{"formula": "trigonal TiMo3Se3Te5", "sg": "#156", "xc": "rev-vdW-DF2", "near-Fermi-level density of states (DOS, window half-width ≈ 0.4 eV) [states/eV per atom]": 0.302}
{"formula": "hexagonal AgInSn2 intermetallic", "sg": "#187", "case": "uniaxially strained by -3% along [11-20]", "xc": "r2SCAN meta-GGA", "mean transverse normal strain [%]": 1.884}